Calculated properties

At the GGA-PBEsol level, orthorhombic ZrTiSiGe in Pmmm shows an average DOS within approximately ±0.2 eV of the Fermi level of 0.540 states/eV per atom.
According to WC, PtPd3 in R-3m has an average DOS within approximately ±0.2 eV of the Fermi level of 1.958 states/eV per atom and a mean Fermi speed of 3.050 10⁵ m/s.
In the lab, FePt (CuAuI type, P4/mmm) shows an ordered moment of 2.8 μB (for Fe, 300 K, ordered, moment parallel to c, neutron diffraction). At the GGA-PBE level, rhombohedral FePt in R-3m shows an average DOS within approximately ±0.2 eV of the Fermi level of 0.755 states/eV per atom, a mean Fermi speed of 4.455 10⁵ m/s, a spin polarization near the Fermi level of -51.23 % and a max. atomic spin moment m<sub>s</sub> of 2.913 μB.
According to GGA-PBEsol, rhombohedral NbMoCSi in R3m ((11-20) in-plane biaxial strain of -1.2%) has an average DOS within approximately ±0.2 eV of the Fermi level of 0.841 states/eV per atom, a mean Fermi speed of 3.603 10⁵ m/s, an energy relative to the unstrained structure of 3.271 meV per atom and a ⟨σ<sub>∥</sub>⟩ (tension positive) of -3.258 GPa.
According to SCAN, Cr3Si-type Mo<sub>3</sub>Si ((110) in-plane biaxial strain of -1%) (remark: doubtful) has an average DOS within approximately ±0.2 eV of the Fermi level of 0.404 states/eV per atom.
At the DFT-LDA level, tetragonal RbCu<sub>4</sub>S<sub>3</sub> in P4/mmm (+3.6% shear deformation between [110] and [001]) shows an average DOS within approximately ±0.2 eV of the Fermi level of 0.502 states/eV per atom.
At the r²SCAN level, a nanosheet of TaNbS<sub>2</sub>Se<sub>2</sub> (+2% uniaxial strain along the shortest lattice vector) shows an average DOS within approximately ±0.2 eV of the Fermi level of 0.484 states/eV per atom.
According to RPBE, tetragonal ZrTi<sub>2</sub>N<sub>2</sub>O in I4mm ((100) in-plane biaxial strain of +0.5%) has an average DOS within approximately ±0.2 eV of the Fermi level of 0.522 states/eV per atom, an energy relative to the unstrained structure of 0.632 meV per atom and a ⟨σ<sub>∥</sub>⟩ (tension positive) of 1.683 GPa.
At the DFT-LDA level, tetragonal LaNi<sub>2</sub>Sn<sub>2</sub> in I4/mmm (P = 2 GPa) shows an average DOS within approximately ±0.2 eV of the Fermi level of 0.770 states/eV per atom.
At the GGA-PBE level, Fe2As in P4/nmm (no spin) shows an average DOS within approximately ±0.2 eV of the Fermi level of 2.048 states/eV per atom.
According to r²SCAN, cubic antiperovskite MgCNi<sub>3</sub> has an average DOS within approximately ±0.2 eV of the Fermi level of 0.839 states/eV per atom.
At the DFT-LDA level, trigonal Nb<sub>2</sub>Si<sub>3</sub>C<sub>5</sub> in P3m1 (in the Ti<sub>2</sub>Si<sub>3</sub>C<sub>5</sub> lattice) shows an average DOS within approximately ±0.2 eV of the Fermi level of 0.367 states/eV per atom.
At the LAK level, hexagonal TaN in P6<sub>3</sub>/mmc (in the MoN lattice) shows an average DOS within approximately ±0.2 eV of the Fermi level of 0.242 states/eV per atom and a mean Fermi speed of 5.290 10⁵ m/s.
According to RPBE, a nanosheet of ReTe<sub>2</sub> has an average DOS within approximately ±0.2 eV of the Fermi level of 0.655 states/eV per atom.
At the GGA-PBEsol level, orthorhombic NbW in Cmmm (uniaxial strain ∥ [010]: +0.75%) shows an average DOS within approximately ±0.2 eV of the Fermi level of 0.613 states/eV per atom, a mean Fermi speed of 7.630 10⁵ m/s, an energy relative to the unstrained structure of 0.516 meV per atom and a uniaxial stress σ (positive in tension) of 1.429 GPa.
According to WC, Ti2TaVSi4 in Pmmm (+1.5% uniaxial strain along [010]) has an average DOS within approximately ±0.2 eV of the Fermi level of 0.530 states/eV per atom.
At the vdW-DF level, orthorhombic FeSb<sub>2</sub> in Pnnm (remark: doubtful) shows an average DOS within approximately ±0.2 eV of the Fermi level of 0.753 states/eV per atom.
According to GGA-PBE, Cd7Sb in P4/mmm (on the lattice of Cd7Ge) (remark: doubtful) has an average DOS within approximately ±0.2 eV of the Fermi level of 0.416 states/eV per atom.
At the GGA-PBEsol level, orthorhombic TaNbS<sub>5</sub> in Amm2 shows an average DOS within approximately ±0.2 eV of the Fermi level of 0.556 states/eV per atom.
At the GGA-PBEsol level, orthorhombic Nb<sub>4</sub>AsP<sub>3</sub> in Pmm2 ((001) in-plane biaxial strain of +1%) shows an average DOS within approximately ±0.2 eV of the Fermi level of 0.144 states/eV per atom, an energy relative to the unstrained structure of 3.493 meV per atom and a ⟨σ<sub>∥</sub>⟩ (tension positive) of 3.695 GPa.
At the AM05 level, Fe3Co4Pt in Cmmm (-2.4% uniaxial strain along [001]) shows an average DOS within approximately ±0.2 eV of the Fermi level of 0.703 states/eV per atom, a spin polarization near the Fermi level of -43.69 % and a max. atomic spin moment m<sub>s</sub> of 2.718 μB.
At the r²SCAN+rVV10 level, trigonal Zr<sub>2</sub>S<sub>3</sub>Te in P3m1 (in the Mo<sub>2</sub>S<sub>3</sub>Te lattice) shows an average DOS within approximately ±0.2 eV of the Fermi level of 0.790 states/eV per atom.
According to GGA-PBE, KLaSi4 in Pmmm has an average DOS within approximately ±0.2 eV of the Fermi level of 0.329 states/eV per atom.
According to LAK, orthorhombic ZrNbSi<sub>4</sub> in Amm2 has an average DOS within approximately ±0.2 eV of the Fermi level of 0.389 states/eV per atom.